Simulation summary

MoTaN (P4/nmm, no. 129)
functional: PBEsol
remark: without LO-TO splitting
highest phonon wavenumber at q = 0 (without LO–TO splitting): 602 cm^-1